Calculated properties

With r2SCAN meta-GGA, we obtain for Ag2InBiCl6 (R3) an E_f of -0.91 eV/atom.

With DFT (PBEsol), we obtain for Ba2CuAuO4 (P4/mmm) an E_f of -1.62 eV/atom.

With DFT (PBEsol), we obtain for La2RhPtGa6 (Amm2) an E_f of -0.78 eV/atom.

Calculations on SnGe3Si6 (R3m) with r2SCAN meta-GGA yield an E_f of 0.07 eV/atom.